DFT results

Ti3NbC3N (Amm2) was studied in r2SCAN+D3(BJ)-ATM+SOC, where its calculated band gap equals 0.0 eV. Ba$_2$H$_3$Br (P-3m1, no. 164) was studied in DFT-HSE06, where its calculated band gap equals 3.1 eV. Ir$_2$CuZn (P4mm, no. 99) (uniaxially strained by -0.75% along [100]) was studied in DFT-PBEsol, where its calculated band gap equals 0.0 eV. Mg2Zn3S4Se (Imm2) was studied in rMS-RPBEl, where its calculated band gap equals 2.7 eV.